Simulation summary

According to r2SCAN+U, SrMn(SeO3)2 (P21/c) has a largest spin magnetic moment in an atom-centered sphere of 4.18 μ_B and a stabilization energy of the best altermagnetic state over the best competing magnetic state of -3.9 meV per magnetic atom.
According to r²SCAN, As16Ca11Si9 (P1) has a ΔE_hull of 53 meV per atom, a cohesive energy E_c of 3.94 eV/atom and a volumetric mass density of 3.70 g cm⁻³.
At the r2SCAN+U level, FeMgO6Si2 (C2/c) shows a ΔE_hull of 32 meV per atom and a volumetric mass density of 3.47 g cm⁻³.
At the r²SCAN level, BaBiMgF7 (P21/c) shows a Ba 5p orbital occupancy per atom of 6.0, a VBM-referenced center of mass of the occupied Ba 5p partial DOS of -9.27 eV, a Bi 6s orbital occupancy per atom of 1.9, a VBM-referenced center of mass of the occupied Bi 6s partial DOS of -6.85 eV, a Bi 6p orbital occupancy per atom of 1.0 and a VBM-referenced center of mass of the occupied Bi 6p partial DOS of -3.80 eV.
According to r²SCAN, AuPd2Si4 (R-3m) has a distance between the nearest palladium and silicon atoms of 2.43 Å and a distance between the nearest gold and silicon atoms of 2.65 Å.
According to r²SCAN, La2IrAu3Ga4 (P-4m2) has a lanthanum 5d density of states at the Fermi energy per eV per lanthanum atom of 0.74, a lanthanum 4f density of states at the Fermi energy per eV per lanthanum atom of 0.078, an iridium 5d density of states at the Fermi energy per eV per iridium atom of 0.83, a gold 5d density of states at the Fermi energy per eV per gold atom of 0.11, a gallium 4s density of states at the Fermi energy per eV per gallium atom of 0.033 and a gallium 4p density of states at the Fermi energy per eV per gallium atom of 0.38.
At the r²SCAN level, AgY2Zn7 (P-4m2) shows a ΔH_f of -0.32 eV/atom.
According to r²SCAN, CuGaLaRhSn (P4/nmm) has an Im ε_inter at ħω = 3 eV of 8.2 and an Im ε_inter at ħω = 5 eV of 7.3.